Simulation summary

rSCAN predicts that VTi$_{2}$Si$_{3}$C$_{6}$ in P3m1 has a density of states within about 0.4 eV of the Fermi level of 0.279 states/eV per atom. r2SCAN+rVV10 gives HfPt$_{3}$Se$_{6}$Te$_{2}$ in P3m1 a density of states within about 0.4 eV of the Fermi level of 0.261 states/eV per atom.